DFT results

When Mg on Al's site next to a vacancy of O in alpha-Al2O3 (space group R-3c) (in its lowest form at each charge) is calculated with hybrid DFT (HSE06) (remark: not checked against measurements), the minimum eigenvalue of the elastic dipole tensor P(q = +1), electron chemical potential at the VBM (positive for a defect that expands the host) is 3.9 eV, the intermediate principal value of the force dipole tensor (elastic dipole, positive for dilation of the crystal) in the +1 charge state, EF at the valence band top is 8.6 eV and the maximum eigenvalue of the elastic dipole tensor Pij for q = +1 and EF = E_VBM (positive = expansive) is 14.1 eV.
We ran RPBE on rescaled r²SCAN geometries on the In-Pd complex formed by replacing two Ag atoms with one In and one Pd in Ag (space group Fm-3m, No. 225) (108-site supercell) (remark: the same calculation in r2SCAN missed its lab check on indium's pairs in Cu and Ag) and found that its E_bind for the most energetically favourable geometry found (positive if bound) is 0.094 eV.
We ran transition-state theory on optB88-vdW//r²SCAN+rVV10 on the reaction [C2H3O2]* + MoCl5 → Cl* + [C2H3O2]MoCl4* at a full inhibitor layer of acetic acid (bound by AcOH → C2H3O2* + ½ H2; 7.4 per nm²) on bare W(110) (1.48 nm² cell, gas at 10 Pa) (remark: not checked against measurements; each molecule is taken to wait as the bound ion; with estimated vibrations) and found that its log10 of the reverse rate constant in s⁻¹ at 400 °C is -0.6.
When the reaction [C5H7O2]* + HfCp(NMe2)3 → NMe2* + [C5H7O2]Hf(C5H5)(NMe2)2* (HfCp(NMe2)3 = (cyclopentadienyl)tris(dimethylamido)hafnium) at a full inhibitor layer of acetylacetone (enol) (bound by Hacac + OH* → C5H7O2* + H2O; 3.3 per nm²), less one molecule per cell, on amorphous HfO2 with 6.7 OH per 100 Å² of surface (1.19 nm² cell) is calculated with rev-vdW-DF2//r²SCAN+rVV10 (remark: not checked against measurements; one patch of a glass that a learned potential made; other bonds change too), the ΔE_rxn (separated reactants → adsorbed products) is 0.14 eV.